rock-salt magnesium sulfide (Fm-3m, No. 225) by the study of doping limits (r²SCAN, against HSE06's band edges) -> n-type doping limit below the conduction-band bottom 0.07 eV, p-type doping limit above the valence-band top -0.02 eV
orthorhombic-II hafnium oxide by the study of doping limits (r²SCAN, against HSE06's band edges) -> n-type doping limit below the conduction-band bottom -0.31 eV, p-type doping limit above the valence-band top 1.21 eV
cubic cesium tin chloride (Pm-3m, No. 221) by the study of doping limits (r²SCAN+rVV10, against HSE06's band edges) -> n-type doping limit below the conduction-band bottom 1.54 eV
Tl₂GaAlTe₄ (thallium gallium aluminum telluride) (I-42m, No. 121) by the study of doping limits (r²SCAN+rVV10, against HSE06's band edges) -> n-type doping limit below the conduction-band bottom -0.31 eV
KCuNb₂O₆ (potassium copper niobium oxide) (C2/m, No. 12) by the study of doping limits (r²SCAN, against HSE06's band edges) -> n-type doping limit below the conduction-band bottom 1.42 eV
Ga₄SbAs₃ (P222₁, No. 17) by the study of doping limits (r²SCAN+rVV10, against HSE06's band edges) -> n-type doping limit below the conduction-band bottom -0.26 eV, p-type doping limit above the valence-band top -0.84 eV
ZrP₂S₇ (Fddd, No. 70) by the study of doping limits (r²SCAN+rVV10, against HSE06's band edges) -> n-type doping limit below the conduction-band bottom -0.25 eV, p-type doping limit above the valence-band top -0.33 eV
thallium hexachlorostannate (Fm-3m, No. 225) by the study of doping limits (r²SCAN+rVV10, against HSE06's band edges) -> n-type doping limit below the conduction-band bottom 0.00 eV
KYTe2 (R-3m) by the study of doping limits (r²SCAN+rVV10, against HSE06's band edges) -> n-type doping limit below the conduction-band bottom -0.76 eV, p-type doping limit above the valence-band top -0.35 eV
Ba₂H₃Br (P-3m1, No. 164) by the study of doping limits (r²SCAN, against HSE06's band edges) -> n-type doping limit below the conduction-band bottom 0.12 eV, p-type doping limit above the valence-band top 1.59 eV, lower doping limit 0.12 eV
La₂CuNbO₆ (lanthanum copper niobium oxide) (P2₁/c, No. 14) by the study of doping limits (r²SCAN, against HSE06's band edges) -> n-type doping limit below the conduction-band bottom 2.27 eV
CsTl2I3 (Immm) by the study of doping limits (r²SCAN+rVV10, against HSE06's band edges) -> n-type doping limit below the conduction-band bottom 0.49 eV, p-type doping limit above the valence-band top 0.25 eV